compound & symmetry & case & theory & remark & result \\
\hline
Sb2O3 & P21/c & -3.6% biaxial strain in the (010) plane, other dimensions held & LDA & - & ΔE vs. the undeformed cell 24.79 meV/atom; average in-plane stress (σ$_{xx}$ + σ$_{yy}$)/2 (tensile > 0) -7.564 GPa \\
manganese thiogallate & #82 & -1.5% biaxial strain in the (001) plane & SevenNet-0 (machine-learned potential) & - & ΔE vs. the undeformed cell 1.417 meV/atom; average in-plane stress (σ$_{xx}$ + σ$_{yy}$)/2 (tensile > 0) -0.684 GPa \\
Cd5Hg3S8 & P3m1 & -3% biaxial strain in the (0001) plane & r2SCAN+D3(BJ)-ATM+SOC & - & ΔE vs. the undeformed cell 13.32 meV/atom; average in-plane stress (σ$_{xx}$ + σ$_{yy}$)/2 (tensile > 0) -2.822 GPa \\
MgZn$_4$S$_4$Se & #160 & +3% biaxial strain in the (0001) plane, other dimensions held & PBEsol & - & ΔE vs. the undeformed cell 17.90 meV/atom; average in-plane stress (σ$_{xx}$ + σ$_{yy}$)/2 (tensile > 0) 4.374 GPa \\
L12-ordered Au$_3$Cu & - & +3.6% shear strain between [110] and [001] & HISS & - & ΔE vs. the undeformed cell 2.147 meV/atom; shear component of the stress tensor 1.451 GPa \\
Al4P3As & Amm2 & -4.5% biaxial strain in the (010) plane & PET-OMat-S (machine-learned potential) & - & ΔE vs. the undeformed cell 45.03 meV/atom; average in-plane stress (σ$_{xx}$ + σ$_{yy}$)/2 (tensile > 0) -7.528 GPa \\
Sn$_3$Pb$_2$Si$_3$ & #156 & +1% biaxial strain in the (10-10) plane & PBEsol+D3(BJ) & - & ΔE vs. the undeformed cell 1.842 meV/atom \\
Mg$_4$ZnO$_5$ & #139 & +2.4% biaxial strain in the (001) plane, other dimensions held & PBEsol & - & ΔE vs. the undeformed cell 11.57 meV/atom; average in-plane stress (σ$_{xx}$ + σ$_{yy}$)/2 (tensile > 0) 8.037 GPa \\
MgHgO$_2$ & #166 & +2% uniaxial strain along [1-100], other dimensions held & PBEsol+D3(BJ) & - & ΔE vs. the undeformed cell 2.283 meV/atom; σ$_{uniaxial}$ (tensile > 0) 2.790 GPa \\
hexagonal cadmium sulfide & - & +3% uniaxial strain along [0001] & r2SCAN & - & ΔE vs. the undeformed cell 4.412 meV/atom; σ$_{uniaxial}$ (tensile > 0) 2.029 GPa \\
CsAcSe$_2$ & #194 & +0.8% biaxial strain in the (11-20) plane & TPSS & - & ΔE vs. the undeformed cell 0.793 meV/atom; average in-plane stress (σ$_{xx}$ + σ$_{yy}$)/2 (tensile > 0) 0.426 GPa \\
barium nickelate & #186 & +1.6% uniaxial strain along [1-100] & r2SCAN & doubtful & ΔE vs. the undeformed cell 1.472 meV/atom; σ$_{uniaxial}$ (tensile > 0) 2.207 GPa \\
mercury(II) cyanamide & #14 & +1.5% biaxial strain in the (010) plane & r2SCAN+rVV10 & - & ΔE vs. the undeformed cell 1.440 meV/atom; average in-plane stress (σ$_{xx}$ + σ$_{yy}$)/2 (tensile > 0) 0.981 GPa \\
barium telluride & #221 & -0.5% biaxial strain in the (001) plane & PBEsol & - & ΔE vs. the undeformed cell 0.626 meV/atom; average in-plane stress (σ$_{xx}$ + σ$_{yy}$)/2 (tensile > 0) -0.482 GPa \\
Cs$_2$ZnF$_5$ & #123 & +2% biaxial strain in the (001) plane, other dimensions held & PBEsol & - & ΔE vs. the undeformed cell 2.235 meV/atom; average in-plane stress (σ$_{xx}$ + σ$_{yy}$)/2 (tensile > 0) 0.782 GPa \\
Ca$_3$SeC$_3$ & #65 & +0.5% uniaxial strain along [010] & vdW-DF-C09 & - & ΔE vs. the undeformed cell 0.253 meV/atom; σ$_{uniaxial}$ (tensile > 0) 0.801 GPa \\
HgMg$_3$Se$_3$Te & #156 & +2.4% biaxial strain in the (11-20) plane, other dimensions held & PET-OMat-S+D3(BJ) (machine-learned potential) & - & ΔE vs. the undeformed cell 9.437 meV/atom; average in-plane stress (σ$_{xx}$ + σ$_{yy}$)/2 (tensile > 0) 2.139 GPa \\
LiCa$_2$PSe & #123 & -4.5% biaxial strain in the (001) plane & PBEsol & - & ΔE vs. the undeformed cell 47.67 meV/atom; average in-plane stress (σ$_{xx}$ + σ$_{yy}$)/2 (tensile > 0) -7.370 GPa \\
Mg$_2$AlGa$_3$O$_8$ & #166 & +1.5% shear strain between [11-20] and [1-100] & PBEsol & - & ΔE vs. the undeformed cell 0.673 meV/atom; shear component of the stress tensor 1.408 GPa \\
L12 NbRh$_3$ & - & -3% biaxial strain in the (111) plane & PET-OMat-S (machine-learned potential) & - & ΔE vs. the undeformed cell 49.45 meV/atom; average in-plane stress (σ$_{xx}$ + σ$_{yy}$)/2 (tensile > 0) -19.26 GPa \\
Cd$_4$MgS$_4$Se & #160 & +2.4% biaxial strain in the (11-20) plane & PBEsol & - & ΔE vs. the undeformed cell 7.858 meV/atom; average in-plane stress (σ$_{xx}$ + σ$_{yy}$)/2 (tensile > 0) 2.114 GPa \\
Y2O2Se & P-3m1 & +3.6% biaxial strain in the (0001) plane, other dimensions held & r2SCAN & - & ΔE vs. the undeformed cell 34.39 meV/atom; average in-plane stress (σ$_{xx}$ + σ$_{yy}$)/2 (tensile > 0) 8.229 GPa \\
BaSrCa$_2$O$_2$Te$_2$ & #156 & +3.6% biaxial strain in the (0001) plane, other dimensions held & r2SCAN & - & ΔE vs. the undeformed cell 18.99 meV/atom; average in-plane stress (σ$_{xx}$ + σ$_{yy}$)/2 (tensile > 0) 2.630 GPa \\
InGaAs2 & Cm & +0.75% biaxial strain in the (001) plane & r2SCAN & - & ΔE vs. the undeformed cell 1.006 meV/atom; average in-plane stress (σ$_{xx}$ + σ$_{yy}$)/2 (tensile > 0) 0.833 GPa \\
InGa$_4$AlSb$_6$ & #156 & -4.5% uniaxial strain along [11-20] & PBEsol & - & ΔE vs. the undeformed cell 14.52 meV/atom; σ$_{uniaxial}$ (tensile > 0) -3.649 GPa \\
MAX-phase Ti$_2$CGe & - & +1.5% biaxial strain in the (10-10) plane, other dimensions held & MACE-MPA-0 (machine-learned potential) & - & ΔE vs. the undeformed cell 6.268 meV/atom; average in-plane stress (σ$_{xx}$ + σ$_{yy}$)/2 (tensile > 0) 4.905 GPa \\
Ga3Al2P2Sb3 & R3m & -0.5% biaxial strain in the (0001) plane & r2SCAN & - & ΔE vs. the undeformed cell 0.599 meV/atom; average in-plane stress (σ$_{xx}$ + σ$_{yy}$)/2 (tensile > 0) -0.766 GPa \\
InAl$_4$P$_4$As & #160 & -2% uniaxial strain along [1-100] & PBEsol & - & ΔE vs. the undeformed cell 3.025 meV/atom; σ$_{uniaxial}$ (tensile > 0) -2.191 GPa \\
Cd$_3$HgSTe$_3$ & #156 & -1.5% uniaxial strain along [11-20], other dimensions held & r2SCAN & - & ΔE vs. the undeformed cell 1.454 meV/atom; σ$_{uniaxial}$ (tensile > 0) -0.959 GPa \\
CsKBrI & #160 & -1% uniaxial strain along [0001] & PBEsol & - & ΔE vs. the undeformed cell 0.133 meV/atom; σ$_{uniaxial}$ (tensile > 0) -0.094 GPa \\
K2SeI4 & I4/mmm & +1.12% shear strain between [001] and [110] & PET-MAD-S 1.6+D3(BJ) (machine-learned potential) & - & ΔE vs. the undeformed cell 0.064 meV/atom; shear component of the stress tensor 0.052 GPa \\
Na$_2$LiInBr$_2$Cl$_4$ & #1 & +0.8% uniaxial strain along [100] & r2SCAN & - & ΔE vs. the undeformed cell 0.164 meV/atom; σ$_{uniaxial}$ (tensile > 0) 0.249 GPa \\